wurtzite ZnO (P63mc), +1.6% biaxial strain in the (0001) plane; GLLB-SC; electron band mass: 0.23 m_e [experiment: unstrained ZnO (P63mc): electron mass = 0.24 m_e (298 K)]
ceria (CeO2), [111] axis strained uniaxially by +1%; LAK (remark: doubtful); electron band mass: 3.62 m_e
GaAlPSb (No. 25); GGA-PBEsol (remark: doubtful: the gap is so narrow that the bands may be inverted); electron band mass: 0.15 m_e
layered LiCoO2 (No. 166); r²SCAN; electron band mass: 1.69 m_e
AlSb (No. 216), +3.6% shear deformation between [001] and [110]; GGA-PBEsol (remark: doubtful); electron band mass: 0.16 m_e [experiment: unstrained AlSb (F-43m): electron mass = 0.39 m_e (300 K)]
BN (No. 216), under biaxial strain of +2% in the (001) plane, other dimensions fixed; RPBE; electron band mass: 0.40 m_e
ordered Mg0.5Zn0.5Te (No. 115), (001) plane strained biaxially by -0.5%; MS2; electron band mass: 0.16 m_e
SrMg2N2 (No. 164), (0001) plane strained biaxially by +0.8%; GGA-PBEsol; electron band mass: 0.19 m_e
wurtzite BP, under biaxial strain of +2.4% in the (11-20) plane, other dimensions fixed; SCAN (remark: doubtful); electron band mass: 0.35 m_e [experiment: unstrained BP (zincblende, F-43m): electron mass = 0.67 m_e (300 K)]
In2AlP3 (No. 119); GGA-PBEsol; electron band mass: 0.11 m_e
MgO (No. 225); revPBE+D3(BJ); electron band mass: 0.35 m_e
wurtzite MgSe, under biaxial strain of +2% in the (0001) plane, other dimensions fixed; GLLB-SC; electron band mass: 0.24 m_e